crystal & case & theory & remark & result \\
\hline
Si(001) 2×1 surface without co-adsorbates & reaction GeH2* → Ge* + H2(g) (elimination from an adsorbed fragment; the group's H leaves with one of its own H atoms) bridging the two atoms of one dimer (Si and Si), 2.36 nm² cell & r2SCAN+rVV10 & - & ZPE contribution to the reaction energy, taken to the separated products -0.14 eV \\
amorphous Si3N4 with 4.3 F and 4.3 NH per nm² & etch step (*N)3SiF + HF(g) + H2O(g) → (*N)2SiF2 + *NH + H2O(g) (HF breaking the Si-N back bond, with H2O as the proton's relay), at the Si that starts bonded to F at 1.58, N at 1.73, N at 1.77 and N at 1.80 Å, whose 1.77 Å bond breaks, 1.16 nm² cell & r2SCAN+rVV10 & its edge-sharing tetrahedra may be unusually reactive; one patch of a glass that a learned potential made; one site of one small amorphous model; the surface is metastable, as it has a lower form & zero-point correction ΔE_ZPE to the energy of reaction from isolated reactants to isolated products 0.13 eV \\